Simulation summary

formula; case; theory; remark; core-level Hf 4f7/2 binding-energy shift (relative to the substrate's own line) [eV]; initial-state part of the Hf 4f7/2 shift (relative to the substrate's own line) [eV]; final-state (screening) part of the Hf 4f7/2 shift (relative to the substrate's own line) [eV]
(-111)-oriented monoclinic HfO2 after surface hydroxylation (2.3 × 10¹⁴ terminal and 2.3 × 10¹⁴ bridging OH groups/cm²); "surface Hf atom (bonded to 7 O and H; 2.0 Å below the adsorbate-free surface's top heavy atom) beside intact adsorbed trisilylamine, surface coverage 0.76 nm⁻²"; r2SCAN ΔSCF on r2SCAN+rVV10 geometries; "its lab check passed, but had no case like this; less sure for a transition metal in a compound"; 0.20; 0.22; -0.02